First-principles data

DFT (PBEsol) gives Ti2NbMoSe8 (Cm, no. 8) an electronic density of states near the Fermi level (within about 0.4 eV) of 0.645 states/eV per atom and a largest on-site spin moment of 0.000 μ_B.

DFT-LDA gives Mg19AlPd8Cu4 (Cm, no. 8) an electronic density of states near the Fermi level (within about 0.4 eV) of 0.338 states/eV per atom.

HSE06 hybrid DFT predicts that P substituting for In in indium monobismuthide (P4/nmm, no. 129) (1-in-16 replacement) has an electronic density of states near the Fermi level (within about 0.4 eV) of 0.286 states/eV per atom.

r²SCAN+SOC predicts that Ga substituting for Al in Pt7Al (Fm-3m, no. 225) (1-in-4 replacement) has an electronic density of states near the Fermi level (within about 0.4 eV) of 0.907 states/eV per atom.

r²SCAN+SOC gives a neutral vacant Ti site (3-fold site) in Ti3InN2 (P63/mmc, no. 194) (48-atom supercell) an electronic density of states near the Fermi level (within about 0.4 eV) of 0.474 states/eV per atom.

vdW-DF-cx gives Mn substituting for Si in Nb3Si2 (P4/mbm, no. 127) (1-in-12 replacement) an electronic density of states near the Fermi level (within about 0.4 eV) of 0.591 states/eV per atom, a DOS spin polarization near EF of -6.83 %, a total magnetic moment per cell of 1.691 μ_B and a largest on-site spin moment of 1.860 μ_B.

DFT (PBEsol) predicts that Sc substituting for Hf (8-fold site) in Hf5Ir3 (P63/mcm, no. 193) (1-in-20 replacement) has an electronic density of states near the Fermi level (within about 0.4 eV) of 0.848 states/eV per atom.

AM05 predicts that Mg6Ag2Ga (P-3m1, no. 164) (remark: doubtful) has an electronic density of states near the Fermi level (within about 0.4 eV) of 0.290 states/eV per atom.